r2SCAN meta-GGA predicts that a Ga atom (bonded to 4 O; 2.70 Å from the defect) at interstitial H (charge -1; as H on metal; nearest metals Zn at 1.6 Å, Zn at 2.6 Å, Ga at 2.7 Å, Zn at 3.1 Å and In at 3.1 Å) in amorphous InGaZnO4 of low density (5.24 g/cm³) (remark: not checked against measurements; a learned potential made the glass; usually not the lowest form at this charge; without the cell's charged background, about 0.2 eV higher per unit of positive charge; with the core hole its sign may differ) has an initial-state Ga 1s core-level binding energy shift relative to the Ga average in the defect-free film of 0.15 eV and an initial-state Ga 1s core-level shift (CLS) from the same atom's binding energy in the pristine structure of -0.12 eV.

r2SCAN meta-GGA gives a Ga atom (bonded to 5 O; 2.76 Å from the defect) at interstitial H (charge -1; as a hydroxyl; nearest metals Ga at 2.4 Å, Ga at 2.7 Å, Ga at 2.8 Å, Ga at 2.9 Å and Ga at 3.1 Å) in glassy Ga2O3 (remark: not checked against measurements; a learned potential made the glass; metals trap two of the electrons, and in HSE06 such forms are almost never as stable as charge +1; without the cell's charged background, about 0.2 eV higher per unit of positive charge; with the core hole its sign may differ) an initial-state Ga 1s core-level binding energy shift relative to the Ga average in the defect-free film of -0.12 eV and an initial-state Ga 1s core-level shift (CLS) from the same atom's binding energy in the pristine structure of 0.12 eV.

r2SCAN meta-GGA gives a Ga atom (bonded to 4 O; 3.73 Å from the defect) at interstitial H (charge -1; as H on metal; nearest metals Zn at 1.7 Å, Zn at 1.7 Å, Ga at 2.8 Å, Ga at 3.0 Å and Ga at 3.4 Å) in amorphous indium gallium zinc oxide with an atomic ratio of In:Ga:Zn = 1:3:2 (remark: not checked against measurements; a learned potential made the glass; usually not the lowest form at this charge; without the cell's charged background, about 0.2 eV higher per unit of positive charge; with the core hole its sign may differ) an initial-state Ga 1s core-level binding energy shift relative to the Ga average in the defect-free film of 0.24 eV and an initial-state Ga 1s core-level shift (CLS) from the same atom's binding energy in the pristine structure of -0.01 eV.